GaInO<sub>4</sub>Zn, O recoil, layered, Ga/Zn-ordered structure, axes b < a < c, bonded to 3 In and 1 Zn, 182-atom cell at 0 K, kicked along [-0.12 -1 0.98], 48° from pointing at a bonded neighbour, on a line that passes 0.6 Å from the Ga atom 4.5 Å ahead, one trajectory after a recoil of 15.7 eV
functional: r2SCAN molecular dynamics
number of surviving Ga vacancies: 0.00
number of surviving In vacancies: 0.00
number of surviving O vacancies: 1
number of surviving Zn vacancies: 0.00
final N<sub>int</sub> + N<sub>off</sub>-site + N<sub>antisite</sub>: 1
like-atom replacement count: 0.00

orthorhombic Hf0.5Zr0.5O2(100) on amorphous SiO2, O atom (bonded to 1 Zr at 1.93 Å and 1 Hf at 1.94 Å with an angle of 126°; 2.5 Å from the defect's centre; 0.5 Å into the orthorhombic Hf0.5Zr0.5O2 from the interface) at an O vacancy (charge 0; 3.0 Å into the orthorhombic Hf0.5Zr0.5O2 from the interface) in a stack
functional: r2SCAN ΔSCF on HSE06 geometries
remark: atoms' shifts narrowly missed their lab check; one small model of the interface; the alloy is an ordered stand-in
O 1s core-level binding-energy shift relative to the mean line inside the defect-free orthorhombic Hf<sub>0.5</sub>Zr<sub>0.5</sub>O<sub>2</sub>: -0.60 eV

4H-CSi, pair made of P incorporated on the C sublattice and Mg incorporated on the Si sublattice, 4H polytype, charge +2, spin 3/2, on the quasi-cubic site of C and the quasi-cubic site of Si, about C3v symmetry, nucleus: Si with 4 C at 1.85 to 1.93 Å, 1.89 Å from the atom with the most spin, mean of 3 alike
functional: HSE06
atomic spin population (Voronoi partitioning): 0.013 electrons
atomic s spin population ρ<sub>s</sub> (PAW sphere): -0.003 electrons
net p-electron spin within the atom's projector augmented-wave sphere: -0.001 electrons
d contribution to the site's PAW-sphere spin magnetisation: 0.011 electrons

amorphous Ta72N18O10, melt-quenched
functional: LDA on PBEsol geometries
remark: a learned potential made the glass
density of states at the Fermi level: 0.56 states/(eV atom)

aqueous conversion of [Zr(C2O4)2(OH)(H2O)3]⁻ (dodecahedral, singlet, ligand bound by 4 carboxyl O) to [Zr(C2O4)2(OH)(H2O)]⁻ (octahedral, singlet, ligand bound by 4 carboxyl O), balanced by liquid water; ligand, in any protonation state: oxalate
functional: LC-ωPBE-D3(BJ)/SMD//B3LYP-D4 with no outer waters
remark: not checked against measurements
standard Gibbs energy change (ΔG°, 25 °C): -4.6 kJ/mol

neutral-water cleavage of the Si-Si bond in Si(OH)<sub>3</sub>-Si(OH)<sub>3</sub>, a cluster model for silicon, in the aqueous phase, microsolvated by 3 additional waters, in pure water, associative channel, not the lowest located
functional: ωB97M-V/C-PCM//B3LYP-D4
remark: this method missed its lab check
effective activation Gibbs energy at 25 °C (maximum rise above the lowest preceding minimum, reactants included): 120.5 kJ/mol

amorphous Ga-Zn-O with Ga:Zn = 1:5, 12 O atoms (those within 4 Å of the defect) at an O vacancy holding one H (charge -1; as H on metal; the missing O was bonded to 1 Ga and 3 Zn; nearest metals Ga at 1.7 Å, Zn at 1.8 Å, Zn at 2.3 Å, Zn at 2.6 Å and Zn at 3.1 Å)
functional: r2SCAN
remark: not checked against measurements; a learned potential made the glass; it may ionize in a larger cell; metals trap two of the electrons, and in HSE06 such forms are almost never as stable as charge +1; without the cell's charged background, about 0.2 eV higher per unit of positive charge
average initial-state O 1s BE shift vs. the same atoms in the defect-free cell: -0.16 eV

4H-SiC substrate with its polar faces covered by nitrided SiO<sub>2</sub>, Si atom (bonded to 3 O at 1.62 to 1.64 Å and 1 C at 1.96 Å; 1.0 Å from the defect's centre; 1.4 Å into the amorphous SiO2 from the interface at the C face (000-1) of 4H-SiC) at an O vacancy (charge 0; 0.6 Å into the amorphous SiO2 from the interface at the C face (000-1) of 4H-SiC) in a stack
functional: PBEsol ΔSCF on HSE06 geometries
remark: atoms' shifts narrowly missed their lab check; one small model of the interface; a lower structure may be missing; the frozen core made Si's shifts 12% too large in test molecules
Si 2p core-level shift relative to the same atom in the defect-free structure: -0.04 eV
Si 2p ΔBE, initial-state part (with defect minus without, same atom): 0.35 eV
final-state component of the Si 2p CLS vs. the same atom in the defect-free cell: -0.39 eV

monoclinic ZrO2 [P21/c], Ta on Zr's site next to interstitial O, in its lowest form at each charge
functional: DD-r2SCAN
remark: not checked against measurements
relaxation volume ΔV<sub>rel</sub> of the -1 charge state, Fermi energy at the valence band edge: -2.9 Å³
ΔV<sub>rel</sub> (q = -1, E<sub>F</sub> = E<sub>C</sub>): -3.2 Å³
dE_f/dε_∥ ((001) biaxial strain, tension positive, charge state -1, E<sub>F</sub> = E<sub>VBM</sub>): 126 meV/%
strain derivative of the defect formation energy under uniaxial tension along [100], charge state -1, Fermi level at the VBM: 53 meV/%

rock-salt MgO, pair made of H at an interstitial site and Li incorporated on the Mg sublattice, charge -1, spin 1/2, about C3v symmetry, nucleus: O with 1 H at 1.90 Å and 5 Mg at 1.98 to 2.14 Å, 1.9 Å from the atom with the most spin, mean of 3 alike
functional: HSE06
remark: this charge is never the stable one
smallest-magnitude principal value of the ¹⁷O hyperfine tensor: -87.2 MHz
principal component of A(¹⁷O) with the second-largest magnitude: -87.3 MHz
¹⁷O HFC principal value A<sub>ii</sub> (greatest in magnitude): -152 MHz
core correction A<sub>1c</sub> to the ¹⁷O Fermi-contact hyperfine coupling: 16.7 MHz

Re interstitial in a-Ru<sub>50</sub>Ti<sub>50</sub>, atom relaxed after insertion at the largest voids, unweighted mean over sites
functional: RPBE on r2SCAN geometries
remark: the same calculation in r2SCAN missed its lab check; a learned potential made the glass; other atoms move most in some hops; single hops understate the barrier to diffusion
migration barrier of the lowest-energy single hop, relative to its starting site: 1.00 eV

HfO2 [Pca21], vacancy of O next to interstitial H, charge -3, at a 3-fold site of O, C1 symmetry, local vibrational mode: the 2nd highest of 3
functional: HSE06 at r2SCAN's lattice
remark: the structure may be metastable in r2SCAN
ν<sub>harm</sub>: 1206 cm⁻¹